1. extra Ni atom in borophosphosilicate glass with 3 B and 2 P per 14 Si, charge +1, mean over cells: r2SCAN (remark: the glass is a bond-switching model) atoms-in-molecules charge of Ni at the migration TS 0.78 e, net spin moment at the migration saddle point 1 μ_B, shortest interatomic distance to Ni at the migration transition state 1.97 Å, host strain energy at the saddle point of the hop 0.76 eV
2. Co in P63/mmc, free-standing 2.38 nm thick (0001) film, 12 atomic layers: PBEsol DOS at E_F 0.774 states/(eV atom)